formula; space group; system; method; hole deformation potential [eV]
antiperovskite Li₃HTe; -; temperature: 900, bands: hse06, carriers: holes, doping: 19; strained cells' levels (r2SCAN, without spin-orbit coupling); 3.5
HgIn2Te4; R3; temperature: 600, bands: hse06, carriers: holes, doping: 19; strained cells' levels (r2SCAN, without spin-orbit coupling); 2.0